- tetragonal TaMnPtRh [I-4m2, No. 119]: PET-OMat-S (machine-learned potential) volume 15 Å³/atom
- orthorhombic Mg2CdSnSe4 [Pmmm, No. 47]: HSE06 density of states within about 0.4 eV of the Fermi level 0.036 states/eV per atom
- monoclinic C22H18N4O6S2 [P21/c, No. 14], +1.5% uniaxial deformation along [100]: rVV10 hole mass (harmonic mean over directions) 3.805 m_e, energy relative to the unstrained cell 0.227 meV/atom, uniaxial stress, positive in tension 0.462 GPa
- Cs4RbAuO2Se [P4/mmm]: PBEsol volume 35 Å³/atom
- trigonal Ti2VSSe5 [P3m1, No. 156], keeping the Hf2VSSe5 lattice: PBEsol+DMFT largest lasting moment of a d shell in the paramagnet 1.269 μB, largest instantaneous moment of a d shell 2.066 μB, mass enhancement of the quasiparticles 2.214
- triclinic ordered CuGaSeTe0.5S0.5 [P1, No. 1]: PET-OMAD-S (machine-learned potential) shear modulus (Hill average) 27.32 GPa, Young's modulus (Hill average) 72.02 GPa, Poisson's ratio (Hill average) 0.318, longitudinal speed of sound in a polycrystal 4.296 km/s, transverse speed of sound in a polycrystal 2.219 km/s, elastic Debye temperature 264.6 K
- monoclinic K4LiCuAsBi [Cm, No. 8]: HSE06 computed smallest direct gap 1.539 eV
- triclinic Cu2HgSiSeTe3 [P1, No. 1]: PBEsol energy of formation -0.1 eV/atom